Calculated properties

compound & case & theory & remark & ΔE_B(O 1s, initial state) with respect to the pristine-film O average [eV] & initial-state oxygen 1s core-electron binding energy minus that of the same atom without the defect [eV] \\
\hline
non-crystalline InGaZnO4 & O atom (bonded to 2 Ga and 1 Zn; 2.79 Å from the defect) at an O vacancy holding one H (charge +1; as H on metal; the missing O was bonded to 3 In and 1 Ga; nearest metals In at 2.1 Å, In at 2.2 Å, Ga at 2.3 Å, In at 2.3 Å and Ga at 3.3 Å) & r²SCAN & not checked against measurements; a learned potential made the glass; without the cell's charged background, about 0.2 eV higher per unit of positive charge; with the core hole its sign may differ & 0.34 & -0.17 \\